LAK on r²SCAN geometries predicts that a Zn atom (neighbours O at 1.91, 1.91 and 1.99 Å; nearest metal Zn at 2.91 Å; 3.92 Å from the defect) at an O vacancy (charge +2; the missing O was bonded to 2 In, 1 Ga and 1 Zn; nearest metals In at 1.9 Å, Zn at 2.0 Å, Ga at 2.4 Å, In at 2.6 Å and Zn at 3.2 Å) in amorphous In-Ga-Zn-O (In:Ga:Zn = 1:1:4) (remark: such values missed their lab check; a learned potential made the glass) has a C_Q(⁶⁷Zn) of 44.8 MHz and a η (EFG) of 0.51.